Computed values

Calculations on Ta2CoMo6 [C2/m] with DFT (r2SCAN) yield an enthalpy of formation of 0.02 eV atom⁻¹.

With DFT (r2SCAN), we obtain for OsRhPtNi [Pmmm] an electronic density of states near the Fermi level (within about 0.2 eV) of 1.373 states/eV per atom and a ⟨v_F⟩ of 3.258 10⁵ m/s.

With DFT (LDA), we obtain for ordered Ti₀.₈Zr₀.₂Se₂ [P3̄m1] an electronic density of states near the Fermi level (within about 0.4 eV) of 0.397 states/eV per atom.

Calculations on TiIrCuIn [F4̄3m] with DFT-PBEsol yield an electronic density of states near the Fermi level (within about 0.2 eV) of 0.855 states/eV per atom and a ⟨v_F⟩ of 2.849 10⁵ m/s.

With hybrid DFT (HSE06), we obtain for CdHgSeTe [Pmm2] (+2% biaxial strain in the (010) plane) a calculated band-gap energy of 0.31 eV.

With G0W0+BSE, we obtain for tetragonal perovskite potassium niobate (+5.4% shear strain between [110] and [001]) a binding energy of the lowest Q = 0 exciton of 0.585 eV, an optical gap (lowest bright exciton) of 3.955 eV and a BSE refractive index at 589 nm of 2.296. Measurements on unstrained KNbO3 (Amm2) find a refractive index of 2.2 (single crystal, at 633 nm).

With DD-PBE0, we obtain for Na₂MnSnS₄ [I4̄] (on the lattice of Na2MnSnSe4) an optical reflectivity at a wavelength of 589 nm of 15.36 %, a real part of the complex refractive index at 589 nm of 2.289, an extinction coefficient at 589 nm of 0.000, a real part of the complex refractive index at 193 nm of 2.350 and an extinction coefficient at 193 nm of 1.135.

Calculations on GaBi₄Se₇ [P3̄m1] with DFT (LDA) yield an electronic density of states near the Fermi level (within about 0.4 eV) of 0.237 states/eV per atom.

Calculations on Rb₂ZrI₃Br₃ [R3̄m] (at 1 GPa) with DD-r2SCANH yield a calculated lowest direct band-gap energy E_dir of 3.641 eV.

With DFT (r2SCAN), we obtain for NaInS₂ [I4̄2d] a hole effective mass (harmonic mean over directions) of 0.722 m_e.

Calculations on Mo2Co3Al [Cmmm] (at 4 GPa) with DFT (r2SCAN) yield an electronic density of states near the Fermi level (within about 0.2 eV) of 0.680 states/eV per atom.

Calculations on NiRhF₆ [P3̄1c] with DFT-PBEsol yield an electronic density of states near the Fermi level (within about 0.4 eV) of 0.752 states/eV per atom, a degree of spin polarisation around E_F of -42.55 % and a largest local magnetic moment (spin contribution) of 1.714 μ_B.

Calculations on C₁₃H₆F₃I₂N [P2₁2₁2₁] with r2SCAN+D3(BJ) yield a calculated lowest direct band-gap energy E_dir of 2.491 eV.

With HSE06+D3(BJ), we obtain for C₄H₅BrN₂O [P1̄] (at 3 GPa) an average electron effective mass of 2.29 m_e.

With HSE06+D3, we obtain for tetragonal CHN [I4mm] (at 2 GPa) an average electron effective mass of 0.89 m_e.

Calculations on 3R-CuCNS with hybrid DFT (HSE06) yield a calculated band-gap energy of 3.54 eV. Measurements on it find an optical gap of 3.6 eV (β, p-type, absorption edge at 345 nm, diffuse reflectance).

Calculations on LiMgLa₂Co₂Si₄ [C222] with HSEsol yield a calculated band-gap energy of 0.00 eV.

Calculations on NiTaNb2W4 [C2/m] with hybrid DFT (HSE06) yield an electronic density of states near the Fermi level (within about 0.2 eV) of 0.593 states/eV per atom.

With PET-OMat-S (machine-learned potential), we obtain for Pb₃Zn₂Te₅ [Cm] (remark: doubtful: it relaxed to a cell whose proportions differ from the given one's by over 8%) a lowest q = 0 optical phonon frequency ν_opt (minus sign if imaginary) of 23.16 cm-1.

Calculations on Ti₅Co₄Ag [P4/mmm] with DFT-PBEsol yield a cell length a of 2.894 Å, a c-axis length of 16.02 Å, a theoretical density of 7.216 g/cm³, a mean nearest-neighbour distance of 2.563 Å, a shortest center-to-vertex distance in the Ag coordination polyhedron of 2.877 Å and a maximum first-shell bond length around silver of 2.894 Å.

Calculations on Mo2RhPt [Cmmm] (+6.75% shear strain between [100] and [010]) with DFT-PBEsol yield an electronic density of states near the Fermi level (within about 0.2 eV) of 0.766 states/eV per atom, a ⟨v_F⟩ of 4.451 10⁵ m/s, a strain energy per atom of 42.64 meV/atom and a shear stress σ_s of 13.84 GPa.

Calculations on Mg₂Ti₂Ir₂InAl [P4̄m2] (-1% biaxial strain in the (001) plane) with GW (G₀W₀@PBEsol) yield a strong-absorption onset (α = 10 μm⁻¹) of 1.660 eV, an optical reflectivity at a wavelength of 589 nm of 56.23 %, a real part of the complex refractive index at 589 nm of 6.084, an extinction coefficient at 589 nm of 2.328, a real part of the complex refractive index at 193 nm of 1.467 and an extinction coefficient at 193 nm of 2.460.

With r2SCAN+D3(BJ), we obtain for 3R-Lu₂CCl₂ (at 3 GPa) (remark: doubtful) an average electron effective mass of 0.49 m_e.

With Stillinger-Weber (force field), we obtain for Cd7STe6 [R3m] (+1% biaxial strain in the (0001) plane, other dimensions held) a strain energy per atom of 2.141 meV/atom and a mean in-plane stress σ_∥ (positive = tensile) of 1.043 GPa.